Calculated properties

[r²SCAN] amorphous In-Ga-Zn oxide (In:Ga:Zn = 1:3:6), O atom (bonded to 2 In and 2 Zn; 2.84 Å from the defect) at an O vacancy (charge 0; the missing O was bonded to 3 In and 1 Zn; nearest metals In at 2.0 Å, Zn at 2.4 Å, In at 2.5 Å, In at 2.5 Å and In at 3.0 Å) (remark: such values missed their lab check; a learned potential made the glass; it may ionize in a larger cell): quadrupole coupling C_Q of ¹⁷O = 3.72 MHz, field-gradient asymmetry η = 0.39
[HSE06 on r2SCAN geometries] amorphous indium gallium oxide with an atomic In:Ga ratio of 1:1, O atom (bonded to 1 In and 2 Ga; 3.10 Å from the defect) at an O vacancy (charge +2; the missing O was bonded to 3 Ga; nearest metals Ga at 2.2 Å, Ga at 2.2 Å, Ga at 2.8 Å, Ga at 2.9 Å and Ga at 3.5 Å) (remark: such values missed their lab check; a learned potential made the glass): quadrupole coupling C_Q of ¹⁷O = 6.17 MHz
[HSE06 on r2SCAN geometries] amorphous multicomponent oxide with In, Ga and Zn cations in a mole ratio of 1:2:1, O atom (bonded to 1 In and 2 Ga at 1.86 to 2.21 Å), quenched, defect-free, sample ID 6 (remark: such values missed their lab check; a learned potential made the glass): quadrupole coupling C_Q of ¹⁷O = 4.63 MHz
[HSE06 on r2SCAN geometries] amorphous gallium zinc oxide with an atomic Ga:Zn ratio of 2:1, O atom (bonded to 3 Ga; 3.32 Å from the defect) at an O vacancy (charge 0; the missing O was bonded to 2 Ga and 2 Zn; nearest metals Zn at 1.6 Å, Zn at 1.6 Å, Ga at 1.9 Å, Ga at 2.5 Å and Ga at 3.5 Å) (remark: such values missed their lab check; a learned potential made the glass): quadrupole coupling C_Q of ¹⁷O = 4.49 MHz
[HSE06 on r2SCAN geometries] amorphous indium gallium oxide with an atomic In:Ga ratio of 2:1, O atom (bonded to 2 In and 1 Ga; 2.40 Å from the defect) at interstitial H (charge -1; as a hydroxyl; nearest metals In at 2.6 Å, In at 2.6 Å, Ga at 2.8 Å, Ga at 2.9 Å and In at 2.9 Å) (remark: such values missed their lab check; a learned potential made the glass; it may ionize in a larger cell; metals trap two of the electrons, and in HSE06 such forms are almost never as stable as charge +1; includes a lasting rearrangement of the glass): quadrupole coupling C_Q of ¹⁷O = 3.45 MHz
[LAK on r2SCAN geometries] amorphous indium gallium oxide with an atomic In:Ga ratio of 1:5, O atom (bonded to 3 Ga; 3.83 Å from the defect) at interstitial H (charge -1; as a hydroxyl; nearest metals Ga at 2.6 Å, In at 2.7 Å, Ga at 2.8 Å, Ga at 3.1 Å and Ga at 3.2 Å) (remark: such values missed their lab check; a learned potential made the glass; metals trap two of the electrons, and in HSE06 such forms are almost never as stable as charge +1; includes a lasting rearrangement of the glass): quadrupole coupling C_Q of ¹⁷O = 5.01 MHz
[r²SCAN] amorphous indium zinc oxide with an atomic In:Zn ratio of 1:1, O atom (bonded to 1 In and 3 Zn; 2.99 Å from the defect) at interstitial H (charge -1; as a hydroxyl; nearest metals Zn at 2.6 Å, Zn at 2.6 Å, In at 2.7 Å, In at 2.7 Å and Zn at 3.0 Å) (remark: such values missed their lab check; a learned potential made the glass; it may ionize in a larger cell; metals trap two of the electrons, and in HSE06 such forms are almost never as stable as charge +1; includes a lasting rearrangement of the glass): quadrupole coupling C_Q of ¹⁷O = 2.38 MHz, field-gradient asymmetry η = 0.89
[LAK on r2SCAN geometries] amorphous indium zinc oxide with an atomic In:Zn ratio of 1:5, O atom (bonded to 1 In and 3 Zn; 2.89 Å from the defect) at an O vacancy (charge +2; the missing O was bonded to 4 Zn; nearest metals Zn at 1.9 Å, Zn at 2.2 Å, Zn at 2.5 Å, Zn at 2.5 Å and Zn at 3.3 Å) (remark: such values missed their lab check; a learned potential made the glass; the sign means little, as η is near 1): quadrupole coupling C_Q of ¹⁷O = -2.66 MHz
[r²SCAN] amorphous gallium zinc oxide with an atomic Ga:Zn ratio of 1:2, O atom (bonded to 1 Ga and 2 Zn; to 1 Ga and 3 Zn without the defect; 2.60 Å from the defect) at an O vacancy holding one H (charge -1; as H on metal; the missing O was bonded to 4 Zn; nearest metals Zn at 1.7 Å, Zn at 2.0 Å, Zn at 2.3 Å, Zn at 2.7 Å and Zn at 3.3 Å) (remark: such values missed their lab check; a learned potential made the glass; it may ionize in a larger cell; metals trap two of the electrons, and in HSE06 such forms are almost never as stable as charge +1; includes a lasting rearrangement of the glass): quadrupole coupling C_Q of ¹⁷O = 4.70 MHz, field-gradient asymmetry η = 0.82
[LAK on r2SCAN geometries] amorphous multicomponent oxide with In, Ga and Zn cations in a mole ratio of 5:1:3, O atom (bonded to 4 In; 3.09 Å from the defect) at an O vacancy (charge +2; the missing O was bonded to 3 In and 1 Zn; nearest metals Zn at 2.2 Å, In at 2.4 Å, In at 2.5 Å, In at 2.6 Å and In at 3.0 Å) (remark: such values missed their lab check; a learned potential made the glass): quadrupole coupling C_Q of ¹⁷O = 1.20 MHz
[HSE06 on r2SCAN geometries] amorphous gallium zinc oxide with an atomic Ga:Zn ratio of 1:1, O atom (bonded to 2 Ga and 1 Zn; 3.20 Å from the defect) at an O vacancy (charge 0; the missing O was bonded to 1 Ga and 3 Zn; nearest metals Zn at 1.6 Å, Zn at 1.6 Å, Zn at 1.9 Å, Ga at 2.2 Å and Ga at 3.2 Å) (remark: such values missed their lab check; a learned potential made the glass): quadrupole coupling C_Q of ¹⁷O = 5.72 MHz
[HSE06 on r2SCAN geometries] amorphous indium zinc oxide with an atomic In:Zn ratio of 1:3, O atom (bonded to 1 In and 3 Zn at 1.95 to 2.12 Å) (the lower in coupling of 2 such), quenched, defect-free, sample ID 6 (remark: such values missed their lab check; a learned potential made the glass): quadrupole coupling C_Q of ¹⁷O = -2.78 MHz
[r²SCAN] amorphous multicomponent oxide with In, Ga and Zn cations in a mole ratio of 1:3:2, O atom (bonded to 1 In and 2 Ga; 2.90 Å from the defect) at an O vacancy (charge 0; the missing O was bonded to 1 In and 2 Zn; nearest metals Zn at 1.8 Å, In at 1.8 Å, Zn at 1.8 Å, In at 3.4 Å and In at 3.4 Å) (remark: such values missed their lab check; a learned potential made the glass): quadrupole coupling C_Q of ¹⁷O = 3.73 MHz, field-gradient asymmetry η = 0.78
[r²SCAN] amorphous In-Ga-Zn oxide (In:Ga:Zn = 2:3:1), O atom (bonded to 3 In and 1 Ga; to 2 In and 1 Ga without the defect; 3.52 Å from the defect) at an O vacancy (charge +2; the missing O was bonded to 1 In and 2 Ga; nearest metals Ga at 2.0 Å, In at 2.0 Å, Ga at 3.0 Å, Ga at 3.1 Å and Ga at 3.5 Å) (remark: such values missed their lab check; a learned potential made the glass): quadrupole coupling C_Q of ¹⁷O = 3.11 MHz, field-gradient asymmetry η = 0.69
[HSE06 on r2SCAN geometries] amorphous In-Zn oxide (In:Zn = 1:2), O atom (bonded to 3 Zn at 1.87 to 1.92 Å), defect-free, quenched sample 5 (remark: such values missed their lab check; a learned potential made the glass): quadrupole coupling C_Q of ¹⁷O = 2.58 MHz
[LAK on r2SCAN geometries] amorphous multicomponent oxide with In, Ga and Zn cations in a mole ratio of 1:1:2, O atom (bonded to 1 In, 1 Ga and 2 Zn; 2.59 Å from the defect) at interstitial H (charge +1; as a hydroxyl; nearest metals Zn at 2.4 Å, In at 2.6 Å, In at 2.7 Å, Zn at 2.9 Å and Zn at 3.0 Å) (remark: such values missed their lab check; a learned potential made the glass): quadrupole coupling C_Q of ¹⁷O = 1.81 MHz
[HSE06 on r2SCAN geometries] amorphous multicomponent oxide with In, Ga and Zn cations in a mole ratio of 3:1:1, O atom (bonded to 3 In; 3.61 Å from the defect) at an O vacancy holding two H (charge +2; as one H on metal and a hydroxyl; the missing O was bonded to 3 In and 1 Zn; nearest metals In at 2.1 Å, In at 2.2 Å, Zn at 2.7 Å, In at 2.7 Å and Zn at 2.9 Å) (remark: such values missed their lab check; a learned potential made the glass): quadrupole coupling C_Q of ¹⁷O = 6.14 MHz
[LAK on r2SCAN geometries] amorphous multicomponent oxide with In, Ga and Zn cations in a mole ratio of 3:2:1, O atom (bonded to 4 In; 3.88 Å from the defect) at an O vacancy with one H 2.8 Å away (charge -1; as H on metal; the missing O was bonded to 4 In; the metals nearest to the vacant site are In at 1.7 Å, In at 2.0 Å, In at 2.2 Å, In at 2.4 Å and Ga at 3.4 Å) (remark: such values missed their lab check; a learned potential made the glass; it may ionize in a larger cell; metals trap two of the electrons, and in HSE06 such forms are almost never as stable as charge +1): quadrupole coupling C_Q of ¹⁷O = 2.75 MHz
[r²SCAN] am-Ga₂O₃, O atom (bonded to 3 Ga at 1.84 to 2.00 Å) (the 2nd highest in coupling of 3 such), quenched, defect-free, sample ID 6 (remark: such values missed their lab check; a learned potential made the glass): quadrupole coupling C_Q of ¹⁷O = 5.88 MHz, field-gradient asymmetry η = 0.24
[HSE06 on r2SCAN geometries] amorphous multicomponent oxide with In, Ga and Zn cations in a mole ratio of 5:1:6, O atom (bonded to 2 In and 1 Zn at 1.94 to 2.15 Å), quenched, defect-free, sample ID 7 (remark: such values missed their lab check; a learned potential made the glass): quadrupole coupling C_Q of ¹⁷O = 4.80 MHz
[r²SCAN] amorphous multicomponent oxide with In, Ga and Zn cations in a mole ratio of 4:1:1, O atom (neighbours Ga at 1.88 Å (which has 4 O), Ga at 1.98 Å (4 O), Zn at 2.10 Å (4 O), In at 2.18 Å (5 O); 2.41 Å from the defect) at an O vacancy holding one H (charge +1; as H on metal; the missing O was bonded to 2 In, 1 Ga and 1 Zn; nearest metals Ga at 1.6 Å, Zn at 2.1 Å, In at 2.4 Å, In at 2.5 Å and Ga at 3.2 Å) (remark: such values missed their lab check; a learned potential made the glass): quadrupole coupling C_Q of ¹⁷O = 1.85 MHz, field-gradient asymmetry η = 0.50
[r²SCAN] amorphous indium zinc oxide with an atomic In:Zn ratio of 5:1, O atom (bonded to 2 In and 2 Zn; 2.64 Å from the defect) at interstitial H (charge +1; as a hydroxyl; nearest metals Zn at 2.3 Å, Zn at 2.3 Å, In at 2.5 Å, In at 2.6 Å and In at 2.7 Å) (remark: such values missed their lab check; a learned potential made the glass): quadrupole coupling C_Q of ¹⁷O = -0.98 MHz, field-gradient asymmetry η = 0.58
[HSE06 on r2SCAN geometries] amorphous indium zinc oxide with an atomic In:Zn ratio of 2:1, O atom (bonded to 4 In; 3.32 Å from the defect) at interstitial H (charge +1; as a hydroxyl; nearest metals Zn at 2.4 Å, In at 2.6 Å, Zn at 2.8 Å, In at 2.9 Å and In at 2.9 Å) (remark: such values missed their lab check; a learned potential made the glass): quadrupole coupling C_Q of ¹⁷O = 2.28 MHz
[r²SCAN] amorphous gallium zinc oxide with an atomic Ga:Zn ratio of 1:5, O atom (bonded to 4 Zn at 1.89 to 2.10 Å), quenched, defect-free, sample ID 4 (remark: such values missed their lab check; a learned potential made the glass): quadrupole coupling C_Q of ¹⁷O = -2.86 MHz, field-gradient asymmetry η = 0.72